Calculated properties

α-cristobalite SiO2(101) at a hydroxyl coverage of 4.9 nm⁻² (one OH per silanol Si), reaction O-B(OiPr)2* + H2O → O-B(OH)(OiPr)* + iPrOH (co-reactant's ligand exchange; following O-H* + B(OiPr)3 → O-B(OiPr)2* + iPrOH; the grafted B is bonded to one O of the surface), in-plane supercell area of 1.63 nm² / transition-state theory on HSE06-D3(BJ)//r2SCAN+rVV10 with a CCSD(T) cluster correction (remark: r2SCAN+rVV10 missed its lab check on barriers; the products lie above the transition state) / log10 k for the surface reaction of the adsorbed reactant (k in s⁻¹, 300 °C): 4.9 / log10 k for the surface reaction of the adsorbed reactant (k in s⁻¹, 400 °C): 5.8
rutile TiO2, Au at the Ti position, charge +1, atom: Au with 6 O at 1.98 to 2.00 Å, part of the defect / r2SCAN / ground-state Bader charge of Au: 1.70 e
Si replacing Al near the interface of an amorphous Al2O3 layer on amorphous InGa3Zn2O8, 0.3 Å into the amorphous Al2O3 from interface 2, at a site bonded to 4 O, Fermi level at the VBM of amorphous InGa3Zn2O8, against Si and fcc Al / HSE06 (remark: one site in one model; a hybrid's energy for a metal is a doubtful reference; not checked against measurements) / formation energy of the +1 charge state: -2.47 eV
Co thermal ALD process CoH(PF3)4/O2/NH3 on Co(0001), doses: 10 Pa for 2 s then 100 Pa for 10 s then 100 Pa for 10 s, with 5 s purges / a mean-field microkinetic model on rev-vdW-DF2 (worse than guessing on published processes) (remark: this model missed its lab check; may miss an oxide, with no Hubbard U; unlimited, CVD-like growth from an endless supply of gas, with solid Co3O4 favoured; not yet steady) / net GPC (Co, 200 °C): 0.38 atoms/nm²
Ta(CH3O)4(NH)* dissociation into Ta(CH3O)3(NH)* + CH3O* on the nitrogen-terminated (10-11) surface of ε-TaN / optB88-vdW//rev-vdW-DF2 (remark: the same calculation in rev-vdW-DF2 missed its lab check; the barrier may be too low, as DFT didn't follow the whole path) / activation energy from the adsorbed reactant: 0.12 eV
S diffusion along the Σ19 (331)[1-10] symmetric tilt grain boundary in fcc Cu / RPBE (remark: the same calculation in r2SCAN missed its lab check) / Em of the S–vacancy complex on Cu sites, ∥ [1-10]: 0.42 eV / Em of the S–vacancy complex on Cu sites, ∥ [11-6]: 0.49 eV / migration activation energy Em of interstitial(cy) S parallel to [1-10]: 0.39 eV / migration activation energy Em of interstitial(cy) S parallel to [11-6]: 1.11 eV
TiN (space group Fm-3m), open step along [11-2] on the N-ended (111) surface, unreconstructed, one layer high, from the vicinal (243) surface with terraces 8.9 Å wide, second lowest-energy edge termination in PBEsol at midway chemical potentials, whose least coordinated atom is N with 2 neighbours, stoichiometric / PBEsol / number of missing neighbors within 2.53 Å per step period, in excess of those of the terraces: 2 / repeat distance along the step: 5.16 angstrom / step height: 2.43 angstrom
diamond-cubic Ge (space group No. 227), Sn–Li complex (Sn_{Ge}–Li_{i}), at the measured lattice, charge +1, C2v symmetry, local vibrational mode: the 3rd highest of 3 / r2SCAN / fractional contribution of the defect's lithium atom to the kinetic energy of the mode: 0.77 / squared amplitude of the normalised mass-weighted eigenvector on a Ge atom 2.56 Å from the defect Li, larger of 2 such values: 0.08 / fraction of the mode's kinetic energy on a Ge atom 2.56 Å from the defect's Li atom (smaller fraction of 2 such atoms): 0.07 / angle between ⟨110⟩ and the displacement of the defect Li atom: 4 °
reaction SiH2Cl2* → SiH2Cl* + Cl* on Si-terminated PtSi(011) (axes b < a < c) precovered with 3.8 CH2CHCH2 per nm², in-plane cell area 1.58 nm² / harmonic transition-state theory on rev-vdW-DF2 (remark: this method missed its lab check on clean surfaces' barriers; the barrier may be too high, as the path starts above the reactants' lowest state; the layer rearranges into a higher form than its reference, and a lower one may exist) / log10 k_fwd (s⁻¹) at 200 °C: 0.0 / log10 k_fwd (s⁻¹) at 300 °C: 2.0 / log10 k_fwd (s⁻¹) at 400 °C: 3.4 / log10(k_rev/s⁻¹) at 300 °C, per site at unit coverages: -2.9 / log10 γ (reaction probability per gas-phase collision with the surface, no blocking by the layer, 300 °C): -10.4
amorphous In-Ga-Zn-O (In:Ga:Zn = 2:1:3), O atom (bonded to 2 In and 2 Zn at 1.93 to 2.19 Å), defect-free, melt-quenched sample 7 / LAK on r2SCAN geometries (remark: such values missed their lab check; a learned potential made the glass; the sign means little, as η is near 1) / C_Q(¹⁷O): 2.15 MHz
amorphous Ga-Zn-O with Ga:Zn = 1:2, O atom (neighbours Ga at 1.83 Å (which has 4 O), Zn at 1.95 Å (4 O), Zn at 1.96 Å (4 O), Zn at 2.38 Å (4 O); 2.55 Å from the defect) at interstitial H (charge -1; as H on metal; nearest metals Zn at 1.7 Å, Zn at 1.8 Å, Zn at 1.9 Å, Zn at 2.6 Å and Zn at 3.3 Å) / LAK ΔSCF on r2SCAN geometries (remark: not checked against measurements; a learned potential made the glass; usually not the lowest form at this charge; without the cell's charged background, about 0.2 eV higher per unit of positive charge) / O 1s BE shift vs. mean O BE of the defect-free film: 0.25 eV
amorphous HfO2/monolayer WSe2 stack, added Cl atom (bonded to 1 Hf at 2.38 Å; 1.2 Å into the amorphous HfO2 from the interface) at an O dangling bond (backed by one Hf) with Cl in place of the O (charge 0; 1.2 Å into the amorphous HfO2 from the interface) in a stack / HSE06 on HSE06+D3(BJ) geometries (remark: one small model of the interface) / q_Cl (IAO, ground state): -0.38 e
(-111)-oriented HfF4 surface, reaction HfH3* + F* → Hf vacancy + HfH3F(g) at a top Hf atom (originally bonded to 6 F), surface area of 1.78 nm² per cell / rev-vdW-DF2//r2SCAN+rVV10 (remark: not checked against measurements) / energy to desorb the etch product: 3.22 eV
monoclinic ZrO2, N interstitial, N↑ − N↓ equivalent to 1 μB at q = -2 and 0 μB at q = -3 / HISS (remark: one charge is never the lowest (negative U); the carrier changes its orbital on the way; the host also self-traps holes; such barriers missed their lab check, and real ones can be far lower) / nonradiative hole capture barrier in the Marcus approximation, charge state -3 before capture: 0.39 eV
As atom replacing Si at the coincident-lattice interface between tetragonal MoSi2(110) and the N-terminated (000-1) face of wurtzite AlN, 0.71 nm² of interface per solute atom, surface cell ratio 4:9, relative rotation 0.1°, residual AlN strain -2.8% / -3.1% / r2SCAN (remark: not checked against measurements; an idealized interface, with no sites tried inside the AlN) / impurity segregation energy at the most favourable site with respect to a substitutional lattice site in bulk MoSi2 (negative = exothermic): -0.60 eV
oxidative attack of aqueous HO2⁻ on the Ge–Sn bond of the GeF3–SnH3 cluster model of GeSn, 1 M etchant, +3 explicit H2O, multi-step oxidation / LC-ωPBE-D3(BJ)/SMD//B3LYP-D4 (remark: this method missed its lab check) / ΔG of the reactant complex vs. separated reactants (25 °C): 61.1 kJ/mol / Gibbs free energy of the first intermediate (adduct) relative to the separated reactants at 25 °C: 26.6 kJ/mol / ΔG(IM2) relative to isolated reactants (adduct, T = 25 °C): -15.2 kJ/mol / relative Gibbs energy of TS3 (Ge-O scission, 25 °C, separated reactants = 0): -14.6 kJ/mol / Gibbs free energy of the third intermediate (adduct) relative to the separated reactants at 25 °C: -35.1 kJ/mol / Gibbs energy of the fourth transition state relative to the separated reactants (Sn-O forms, Ge-Sn breaks and Ge-O breaks, 25 °C): 37.3 kJ/mol
cubic La2O3 (space group Ia-3), interstitial Ta, with the pure elements as reservoirs / HSE06 (remark: a lower state may be missing; a hybrid suits this metal reservoir poorly; not checked against measurements) / formation energy at the VBM for charge state +4: -9.91 eV / formation energy at the VBM for charge state +3: -6.47 eV / formation energy at the VBM for charge state +2: -3.01 eV / formation energy at the VBM for charge state +1: 1.18 eV / formation energy at the VBM for charge state 0: 5.55 eV / formation energy at the VBM for charge state -1: 10.07 eV
reactant complex (RC) for MoOF4 + Si(OSiH3)3 → MoF4 + Si(O)(OSiH3)3 in the gas phase, doublet; second reactant: a molecular model of an E′ centre, which is a threefold Si with an unpaired electron; surface modeled: silica / ωB97X-D3(BJ) / scissile Mo–O bond distance: 1.63 angstrom / MBO of the Mo–O bond that breaks in the reaction: 2.11 / r(Si–O) for the bond made in the reaction: 4.08 angstrom / bond order (Mayer) of the Si–O bond formed on going from reactants to products: 0.00
β-SiC, Mg at the Si position, N↑ − N↓ equivalent to 3 μB at q = +1 and 2 μB at q = 0 / HISS (remark: this method missed its lab check) / (0/+) level relative to the valence band maximum: 0.68 eV / (0/+) level's depth below the conduction band minimum: 2.07 eV
a Si dangling bond (backed by three Si) with added H near the interface of HfSiO4 on Si(001), 0.6 Å into the Si from interface 2, the lower (001) face of Si against HfSiO4 / r2SCAN (remark: one site in one model; a lower structure may be missing; the same calculation in HSE06 missed its lab check) / ΔE_rxn for passivation (ref. molecular H2, EF at Si midgap, neg. = exothermic): -1.13 eV
CH2CNH on Al/Cu-terminated η2-CuAl(001) (axis setting b < c < a) / RPBE//rev-vdW-DF2 (remark: the same calculation in rev-vdW-DF2 missed its lab check on binding energies) / harmonic free energy of adsorption at 10 Pa and 200 °C: -0.57 eV / harmonic free energy of adsorption at 10 Pa and 300 °C: -0.28 eV / harmonic free energy of adsorption at 10 Pa and 400 °C: 0.01 eV
amorphous Ga-Zn-O with Ga:Zn = 5:1, O atom (bonded to 2 Ga and 1 Zn; to 3 Ga and 1 Zn without the defect; 3.84 Å from the defect) at an O vacancy with one H 2.8 Å away (charge -1; as H on metal; the missing O was bonded to 3 Ga; the metals nearest to the vacant site are Ga at 1.5 Å, Ga at 1.6 Å, Ga at 2.3 Å, Ga at 2.9 Å and Ga at 3.1 Å) / r2SCAN (remark: such values missed their lab check; a learned potential made the glass; metals trap two of the electrons) / C_Q(¹⁷O): 5.20 MHz / asymmetry parameter η of the electric field gradient tensor: 0.37
amorphous In-Ga oxide (In:Ga = 2:1), O atom (bonded to 3 In and 1 Ga; 3.55 Å from the defect) at an O vacancy holding one H (charge -1; as H on metal; the missing O was bonded to 4 In; nearest metals In at 2.0 Å, In at 2.2 Å, In at 2.4 Å, In at 2.6 Å and Ga at 3.4 Å) / r2SCAN (remark: not checked against measurements; a learned potential made the glass; it may ionize in a larger cell; metals trap two of the electrons, and in HSE06 such forms are almost never as stable as charge +1; includes a lasting rearrangement of the glass; without the cell's charged background, about 0.2 eV higher per unit of positive charge; with the core hole its sign may differ) / initial-state chemical shift of the O 1s binding energy from its mean in the defect-free film: 0.80 eV / O 1s BE shift (initial state only, same atom, defective minus pristine): 0.32 eV
alpha-Al2O3 (space group No. 167), N–Zr complex (N_{O}–Zr_{Al}), charge -1, spin 1/2, about C1 symmetry, nucleus: O with 3 Al at 1.81 to 2.04 Å and 1 Zr at 2.22 Å, 2.22 Å from the atom with the most spin / HSE06 / isotropic hyperfine parameter a for ¹⁷O: -8.84 MHz / uniaxial hyperfine constant b of the oxygen-17 nucleus (A∥ = a + 2b): -3.70 MHz / atomic spin population (Voronoi partitioning): 0.042 electrons / net s-electron spin within the atom's projector augmented-wave sphere: 0.001 electrons / l = 1 component of the spin population in the atom's PAW sphere: 0.010 electrons